Computed values

Compound; Space group; Case; Functional; Remark; CQ(⁷⁵As) [MHz]
zinc-blende GaAs; F-43m; Te on As's site next to a vacancy of Ga, charge -1, spin 1/2, about Cs symmetry, nucleus: As with 3 Ga at 2.45 Å, with the most spin; r2SCAN on HSE06 geometries; "sensitive to the k-mesh; rough, as it's sensitive to the k-mesh"; 58.4